Simulation summary

ωB97M-V/C-PCM//B3LYP-D4 gives the Ge(OH)F2-SiH3 + CH3C(O)OOH reaction in water (Ge-Si bond oxidation, cluster model of SiGe) (stepwise oxidation mechanism, 3 additional explicit waters, etchant concentration 1 mol/L) (remark: this method missed its lab check) a Gibbs free energy of association of the separated reactants into the reactant complex at 25 °C of 15.6 kJ mol⁻¹, a Gibbs energy of the first intermediate relative to the separated reactants (with the bond broken and nothing in its place, 25 °C) of -13.4 kJ/mol, a Gibbs energy ΔG at 25 °C of transition state 2 (2 hydrogen transfers) referenced to infinitely separated reactants of -9.7 kJ mol⁻¹, a ΔG(INT2) vs. separated reactants (bond broken, site left vacant, 25 °C) of -37.5 kJ mol⁻¹, a Gibbs energy of the third transition state relative to the separated reactants (2 Ge-O bonds form, O-O breaks and H transfer, 25 °C) of 26.8 kJ/mol and a ΔG(separated reactants → product complex) at 25 °C of -422.8 kJ mol⁻¹.
PBE0-D3(BJ)/SMD//B3LYP-D4 predicts that the aqueous cleavage of the Nb-O bond of NbO(OH)2-ONbO(OH)2 (a cluster model of Nb2O5) by HF with H3O⁺ (3 further explicit waters, etchant at 1 mol/L, its parts already together, a path on which the metal first binds the new group) (remark: this method missed its lab check; a structure keeps a stray imaginary mode; includes the metal's uptake of water; the metal may hold too few waters; forms with a further bridge, which can be much lower, were left out) has a Gibbs free energy of association of the separated reactants into the reactant complex at 25 °C of -20.4 kJ mol⁻¹.
PBE0-D3(BJ)/SMD//B3LYP-D4 predicts that the aqueous oxidation of the Si-H bond of Si(SiH3)(OH)2-H (a cluster model of silicon) by H2O2 with F⁻ (3 further explicit waters, etchant at 1 mol/L, its parts already together, multistep oxidation) (remark: this method missed its lab check) has a Gibbs free energy of association of the separated reactants into the reactant complex at 25 °C of -2.8 kJ mol⁻¹, a ΔG(separated reactants → TS1) for Si-O formation with 2 H transfers at 25 °C of 83.2 kJ mol⁻¹, a free energy ΔG of the reaction intermediate referenced to infinitely separated reactants (adduct, 25 °C) of 38.9 kJ mol⁻¹, a free-energy barrier height of TS2 vs. free reactants (H–O made, Si–H and O–O broken, 2 H transferred), 25 °C of 81.6 kJ mol⁻¹ and a ΔG(separated reactants → product complex) at 25 °C of -436.2 kJ mol⁻¹.
ωB97M-V/SMD//B3LYP-D4 gives the aqueous cleavage of the Si-Ge bond of SiH2(GeH3)-GeH3 (a cluster model of SiGe) by HF2⁻ (4 further explicit waters, etchant at 1 mol/L, associative path) (remark: this method missed its lab check) a Gibbs free energy of association of the separated reactants into the reactant complex at 25 °C of 26.4 kJ mol⁻¹, a ΔG(separated reactants → TS1) for Si-F formation with 2 H transfers at 25 °C of 68.4 kJ mol⁻¹, a Gibbs energy change from the separated reactants to the first intermediate (adduct) at 25 °C of 50.5 kJ mol⁻¹, a relative free energy of the bond-cleaved second intermediate bearing a new group on its center (25 °C, sum of isolated reactants set to zero) of 75.5 kJ mol⁻¹, a Gibbs free energy of the third transition state (Si–F bond formation with 2 H transfers) relative to the separated reactants at 25 °C of 80.6 kJ mol⁻¹ and a Gibbs free energy change ΔG from the free reactants to the 3rd intermediate (bond broken, central atom bearing a new group) at 25 °C of 64.7 kJ mol⁻¹.
ωB97M-V/C-PCM//B3LYP-D4 gives aqueous-phase silicon–nitrogen bond scission by two HF in silicon nitride modeled as the Si(NHSiH3)(NH2)2-NH2 cluster (3 additional explicit water molecules, 1 M preassociated etchant, associative pathway) (remark: this method missed its lab check) a Gibbs free energy of association of the separated reactants into the reactant complex at 25 °C of -7.6 kJ mol⁻¹, a Gibbs free energy of the first transition state (Si-F bond formation) relative to the separated reactants at 25 °C of 10.7 kJ mol⁻¹, a Gibbs energy change from the separated reactants to the first intermediate (adduct) at 25 °C of -45.6 kJ mol⁻¹, a relative Gibbs energy of the adduct INT2 (25 °C, separated reactants as zero) of -45.5 kJ mol⁻¹, a Gibbs energy ΔG at 25 °C of transition state 2 (2 hydrogen transfers) referenced to infinitely separated reactants of -34.7 kJ mol⁻¹ and a Gibbs free energy change for forming the third intermediate (adduct) from the isolated reactants at 25 °C of -73.0 kJ mol⁻¹.
r2SCAN-D4/SMD//B3LYP-D4 gives the aqueous cleavage of the Si-Si bond of SiH(SiH3)F-SiH3 (a cluster model of silicon) by water (helped by H3PO4) (3 further explicit waters, etchant at 1 mol/L, associative path) (remark: this method missed its lab check) a Gibbs free energy of association of the separated reactants into the reactant complex at 25 °C of 13.7 kJ mol⁻¹, a ΔG_TS1 referenced to the separate reactants (Si–O bond making and H transfer, T = 25 °C) of 68.3 kJ mol⁻¹, a Gibbs energy change from the separated reactants to the first intermediate (adduct) at 25 °C of 60.0 kJ mol⁻¹, a free energy of the Si–Si cleavage transition state TS2 at 25 °C relative to the reactants at infinite separation of 99.3 kJ mol⁻¹, a relative free energy of the bond-cleaved second intermediate bearing a new group on its center (25 °C, sum of isolated reactants set to zero) of 93.7 kJ mol⁻¹ and a ΔG(separated reactants → product complex) at 25 °C of -68.6 kJ mol⁻¹.
r2SCAN-D4/SMD//B3LYP-D4 predicts that Si–N bond cleavage in Si(NHSiH3)2(NH2)-NHSiH3 (a silicon nitride cluster model) by HF2⁻ with NH4⁺ in aqueous solution (3 additional explicit water molecules, 1 M preassociated etchant, associative pathway) (remark: this method missed its lab check) has a Gibbs free energy of association of the separated reactants into the reactant complex at 25 °C of -5.7 kJ mol⁻¹, a Gibbs free energy of the first transition state (Si-F bond formation) relative to the separated reactants at 25 °C of 22.6 kJ mol⁻¹, a Gibbs energy change from the separated reactants to the first intermediate (adduct) at 25 °C of -41.6 kJ mol⁻¹, a ΔG‡(TS2, H transfer) measured from the separated reactants at 25 °C of -11.5 kJ mol⁻¹, a relative Gibbs energy of the adduct INT2 (25 °C, separated reactants as zero) of -6.6 kJ mol⁻¹ and a G(TS3, H transfer) − G(isolated reactants) at 25 °C of -2.6 kJ mol⁻¹.
LC-ωPBE-D3(BJ)/SMD//B3LYP-D4 gives H3PO4 attack on an AlF2(H2O)-NHAl(OH)2(H2O) cluster representing AlN with Al–N bond rupture in aqueous medium (3 additional explicit waters, etchant concentration 1 mol/L, via initial coordination of the entering group to the metal) (remark: this method missed its lab check; includes the metal's uptake of water; the metal may hold too few waters; forms with a further bridge, which can be much lower, were left out) a Gibbs free energy of association of the separated reactants into the reactant complex at 25 °C of -31.7 kJ mol⁻¹, a Gibbs free energy of the first transition state (Al-O bond formation) relative to the separated reactants at 25 °C of -12.0 kJ mol⁻¹, a Gibbs energy with respect to the infinitely separated reactants of the intermediate with the bond intact and a new group other than water coordinated to the metal at 25 °C of -49.6 kJ mol⁻¹ and a ΔG(separated reactants → product complex) at 25 °C of -106.1 kJ mol⁻¹.
PBE0-D3(BJ)/SMD//B3LYP-D4 predicts that HCl attack on a Ga(OH)2(H2O)-AsH2 cluster representing GaAs with Ga–As bond rupture in aqueous medium (extra explicit H2O: 3, etchant: 1 mol/L, preassociated, pathway: metal binds incoming ligand first) (remark: this method missed its lab check; includes the metal's uptake of water; the metal may hold too few waters) has a Gibbs free energy of association of the separated reactants into the reactant complex at 25 °C of -31.1 kJ mol⁻¹, a Gibbs free energy of the first transition state (Ga-Cl bond formation) relative to the separated reactants at 25 °C of -9.9 kJ mol⁻¹, a free energy of intermediate 1 (bond not yet cleaved, new ligand other than water bound to the metal) at 25 °C with respect to the separated reactants of -59.4 kJ mol⁻¹, a ΔG‡(TS2, H transfer) measured from the separated reactants at 25 °C of 12.3 kJ mol⁻¹, a Gibbs energy of the 2nd intermediate with respect to the infinitely separated reactants at 25 °C (bond retained, new group other than water coordinated to the metal) of -14.0 kJ mol⁻¹ and a ΔG(separated reactants → product complex) at 25 °C of -34.5 kJ mol⁻¹.
ωB97M-V/C-PCM//B3LYP-D4 predicts that the aqueous cleavage of the Ge-O bond of GeF3-OSi(OH)3 (a cluster model of a silicate of Ge) by acid hydrolysis with H3O⁺ (3 further explicit waters, etchant at 1 mol/L, associative path) (remark: this method missed its lab check) has a Gibbs free energy of association of the separated reactants into the reactant complex at 25 °C of 51.1 kJ mol⁻¹, a ΔG_TS1 referenced to the separate reactants (Ge–O bond making and H transfer, T = 25 °C) of 44.6 kJ mol⁻¹, a Gibbs energy change from the separated reactants to the first intermediate (adduct) at 25 °C of 20.0 kJ mol⁻¹, a ΔG(separated reactants → transition state 2) for forming the Ge–O bond at 25 °C of 23.8 kJ mol⁻¹, a relative Gibbs energy of the adduct INT2 (25 °C, separated reactants as zero) of 4.4 kJ mol⁻¹ and a Gibbs free energy change for forming the third intermediate (adduct) from the isolated reactants at 25 °C of -2.4 kJ mol⁻¹.
LC-ωPBE-D3(BJ)/SMD//B3LYP-D4 gives the breaking of the V-O bond in a cluster model of V2O5, VO(OH)2-OVO(OH)2, on reaction with F⁻ in the aqueous phase (3 additional explicit waters, etchant concentration 1 mol/L, via initial coordination of the entering group to the metal) (remark: this method missed its lab check; a structure keeps a stray imaginary mode; includes the metal's uptake of water; the metal may hold too few waters; forms with a further bridge, which can be much lower, were left out) a Gibbs free energy of association of the separated reactants into the reactant complex at 25 °C of 3.8 kJ mol⁻¹.
ωB97M-V/C-PCM//B3LYP-D4 predicts that the aqueous cleavage of the Ti-N bond of TiF3-NHTi(OH)3 (a cluster model of the oxidised surface of a nitride of Ti) by H3PO4 (3 further explicit waters, etchant at 1 mol/L, a path on which the metal first binds the new group) (remark: this method missed its lab check; includes the metal's uptake of water; the metal may hold too few waters; forms with a further bridge, which can be much lower, were left out) has a Gibbs free energy of association of the separated reactants into the reactant complex at 25 °C of -68.2 kJ mol⁻¹, a Gibbs free energy of the first transition state (Ti-O bond formation) relative to the separated reactants at 25 °C of -64.2 kJ mol⁻¹, a Gibbs energy with respect to the infinitely separated reactants of the intermediate with the bond intact and a new group other than water coordinated to the metal at 25 °C of -117.5 kJ mol⁻¹ and a ΔG(separated reactants → product complex) at 25 °C of -167.1 kJ mol⁻¹.